First-principles data

crystal	theory	result
Pm-3m YB6(110) on I-42d AgGaS2(101)	r2SCAN+rVV10	shortest distance across the interface 1.86 Å; dipole potential step across the interface 0.560 eV
TaRu(111) [P4/mmm]/KF(100) [Fm-3m]	r2SCAN+rVV10	shortest distance across the interface 2.14 Å; dipole potential step across the interface 3.75 eV
HfSiS(001) [P4/nmm]/SrTa4O11(11-22) [P6322]	r2SCAN+rVV10	shortest distance across the interface 2.16 Å; dipole potential step across the interface 0.305 eV
Fm-3m Cu(100) on I4mm BaSrTi2O6(110) [perovskite (100)], fit 2	r2SCAN+rVV10	shortest distance across the interface 2.02 Å; dipole potential step across the interface 0.320 eV
P4/mbm Mo3B2(100) on Fd-3m Si(100)	r2SCAN+rVV10	shortest distance across the interface 2.00 Å; dipole potential step across the interface -0.859 eV
Fm-3m Al(111) on P63/mmc BaAgSb(0001)	r2SCAN+rVV10	shortest distance across the interface 3.35 Å; dipole potential step across the interface 2.54 eV
Au(111) [Fm-3m]/Zr3GeO8(001) [I-42m], lattice match 2	r2SCAN+rVV10	shortest distance across the interface 2.45 Å; dipole potential step across the interface 0.485 eV
Ir(111) [Fm-3m]/SiC2N4(111) [Pn-3m]	r2SCAN+rVV10	shortest distance across the interface 2.16 Å
WN(0001) [P-6m2]/InAs(111)A [F-43m]	r2SCAN+rVV10	shortest distance across the interface 2.50 Å; dipole potential step across the interface 1.16 eV
As(0001) [R-3m]/WS2(0001) [P63/mmc]	r2SCAN+rVV10	shortest distance across the interface 3.54 Å; dipole potential step across the interface -0.0620 eV
R-3c PrAlO3(01-12) on I41/amd TiO2(112)	r2SCAN+rVV10	shortest distance across the interface 1.81 Å
Nb5B6(010) [Cmmm]/SrSe(100) [Fm-3m]	r2SCAN+rVV10	shortest distance across the interface 2.69 Å; dipole potential step across the interface 1.60 eV
Au(110) [Fm-3m]/KYS2(10-14) [R-3m]	r2SCAN+rVV10	shortest distance across the interface 2.45 Å; dipole potential step across the interface 1.79 eV
Pnma PtSi(011) on I-42d AgGaTe2(110)	r2SCAN+rVV10	shortest distance across the interface 2.40 Å; dipole potential step across the interface 0.374 eV
Nb3B4(101) [Immm]/Bi2O3(11-1) [P21/c]	r2SCAN+rVV10	shortest distance across the interface 1.97 Å; dipole potential step across the interface 0.653 eV
Pt(100) [Fm-3m]/In2S3(001) [I41/amd]	r2SCAN+rVV10	shortest distance across the interface 2.30 Å; dipole potential step across the interface 1.09 eV